DFT results

Calculations on Cu2Mg3(AsO4)4 (P1) with AMSET without the carriers' screening of phonons (r²SCAN's bands fitted to HSE06's, with spin-orbit coupling) yield an n-type carrier mobility at 900 K computed with AMSET of 0.0 cm²/(V s), an AMSET power factor at 900 K and optimal electron doping of 0.5 μW/(cm K²), a S (AMSET, n_e = 10¹⁹ cm⁻³, T = 900 K) of -594 μV K⁻¹, a zT_max (n-type, 900 K, assumed κ_lat) of 0.04, an AMSET-calculated n-type mobility at 900 K along the axis with the second-highest mobility of 0.0 cm²/(V s) and a polar optical phonon scattering rate of electrons in the pure crystal at 900 K of 1059.1 per ps.
Calculations on ordered MgSn0.5Ge0.5N2 (Pmn2_1) with AMSET without the carriers' screening of phonons (r²SCAN's bands fitted to HSE06's, with spin-orbit coupling) yield an n-type carrier mobility at 900 K computed with AMSET of 55 cm²/(V s), an AMSET power factor at 900 K and optimal electron doping of 4.5 μW/(cm K²), a S (AMSET, n_e = 10¹⁹ cm⁻³, T = 900 K) of -231 μV K⁻¹, a zT_max (n-type, 900 K, assumed κ_lat) of 0.31, an AMSET-calculated n-type mobility at 900 K along the axis with the second-highest mobility of 50 cm²/(V s) and a polar optical phonon scattering rate of electrons in the pure crystal at 900 K of 122.6 per ps.
With AMSET without the carriers' screening of phonons (r²SCAN's bands fitted to HSE06's, with spin-orbit coupling), we obtain for ordered Mg0.5Cd0.5O (R-3m) an n-type carrier mobility at 900 K computed with AMSET of 18 cm²/(V s), an AMSET power factor at 900 K and optimal electron doping of 2.5 μW/(cm K²), a S (AMSET, n_e = 10¹⁹ cm⁻³, T = 900 K) of -254 μV K⁻¹, a zT_max (n-type, 900 K, assumed κ_lat) of 0.18, an AMSET-calculated n-type mobility at 900 K along the axis with the second-highest mobility of 17 cm²/(V s) and a polar optical phonon scattering rate of electrons in the pure crystal at 900 K of 333.8 per ps.
With AMSET without the carriers' screening of phonons (r²SCAN's bands fitted to HSE06's, with spin-orbit coupling), we obtain for ordered AlSb0.125As0.875 (F-43m) an n-type carrier mobility at 900 K computed with AMSET of 81 cm²/(V s), an AMSET power factor at 900 K and optimal electron doping of 27.4 μW/(cm K²), a S (AMSET, n_e = 10¹⁹ cm⁻³, T = 900 K) of -310 μV K⁻¹, a zT_max (n-type, 900 K, assumed κ_lat) of 0.78, an AMSET-calculated n-type mobility at 900 K along the axis with the second-highest mobility of 81 cm²/(V s) and a polar optical phonon scattering rate of electrons in the pure crystal at 900 K of 58.6 per ps.